| Compound | Space group | Case | Functional | Remark | Result |
|---|---|---|---|---|---|
| a-InGaZnO₄ terminated by OH at an areal density of 6.9 nm⁻² | - | band of the bend of OH bonded to two Zn (mixed with the bend of OH bonded to Ga; the higher in wavenumber of 2 such; one mode per cell) at the reacting site before the step O-H* + O-AlMe2* → (O)2AlMe* + CH4 (earlier: AlMe3 monomer binds at O-H and loses Me as CH4), cell area 1.2 nm² | GGA-PBEsol | such values missed their lab check in r2SCAN+rVV10; one small patch, and a learned potential made the glass | ν̃_harm 884 cm-1 |
| hydroxylated (0001) surface of α-Al₂O₃ at a bridging OH coverage of 15.3 nm⁻² | - | band of the Mo-Cl stretch of Cl bonded to Mo (mixed with the skeletal bend at Mo bonded to three Cl and two O; the higher in wavenumber of 2 such; 2 modes per cell) at the reacting site after the step O-MoCl4* + H2O → O-MoCl3(OH)* + HCl (earlier: MoCl5 binds at O-H and loses Cl as HCl), cell area 1.4 nm² | r2SCAN+rVV10 | such values missed their lab check in r2SCAN+rVV10; the product may have lower forms; less sure, as it couples to atoms that were held | intensity-weighted average harmonic wavenumber 385 cm-1; harmonic frequency with H replaced by D 381 cm-1 |
| a-SiO₂ terminated by OH at an areal density of 4.1 nm⁻² | - | band of the torsion of OH bonded to Si (one mode per cell) at the reacting site before the step O-H* + Si(nPr)(OMe)3 → O-Si(OMe)3* + C3H8, cell area 1.5 nm² | rev-vdW-DF2 | such values missed their lab check in r2SCAN+rVV10; one small patch, and a learned potential made the glass; less sure, as it couples to atoms that were held | ν̃_harm 508 cm-1 |
| clean Si(001)-2×1 | - | band of the antisymmetric Ge-H stretch of GeH2 bonded to Ge (mixed with the antisymmetric Ge-H stretch of GeH2 bonded to two Ge; one mode per cell) at the reacting site after the step Ge2H6(g) → Ge2H5* + H* (at the two atoms of one dimer (bare Ge and bare Ge)), 2.4 nm² cell | GGA-PBEsol | the product may have lower forms | ν̃_harm 2072 cm-1 |
| hafnon (HfSiO₄) | - | La_Hf-Hᵢ pair, charge 0, C1 symmetry, local vibrational mode: the highest of 4, mainly a stretch of O-H | PBEsol at r2SCAN's lattice | rough, as the stretch pulls hard on its neighbours | vibrational wavenumber in the harmonic approximation using a cell with 96 sites and a single k point 2751 cm-1 |
| zinc-blende ZnS(110) with 1 ML of H₂S (one per surface Zn), one-third dissociated into SH and H | - | band of the S-H stretch of weakly hydrogen-bonded SH bonded to three Zn (one mode per cell) at the reacting site after the step S-H* + HfCl4 → S-HfCl3* + HCl, cell area 1.2 nm² | r2SCAN+rVV10 | the product may have lower forms | ν̃_harm 2355 cm-1; harmonic frequency with H replaced by D 1693 cm-1 |
| zinc-blende InP | F-43m | interstitial H next to interstitial H, charge 0, D2d symmetry, local vibrational mode: the highest of 3, mainly a stretch of H-H | PBEsol at r2SCAN's lattice | - | vibrational wavenumber in the harmonic approximation using a cell with 64 sites and a single k point 3865 cm-1 |
| gallium nitride (GaN) | - | Sc_Ga-Nᵢ pair, charge +1, Cs symmetry, local vibrational mode: the highest of 2, mainly a stretch of N-N | PBEsol at r2SCAN's lattice | - | ν_harm 1513 cm-1 |